Calculated properties

compound	symmetry	system	theory	result
NaBa₃TaO₆	R3̄c	at 600 K	DFT (r2SCAN)	median mean free path Λ of thermal energy carriers 16 nm; median group velocity of heat-carrying phonons 2.4 km/s; median τ of heat-carrying phonons 6.1 ps
MgNiCo3O8	R-3m	at 300 K	r²SCAN+U	a-axis lattice thermal conductivity of a single 100 nm grain 15 W/(m·K); intragranular κ_lat along the b axis (grain size 100 nm) 15 W/(m·K); c-axis κ_ph within one 100 nm crystallite 5.3 W/(m·K)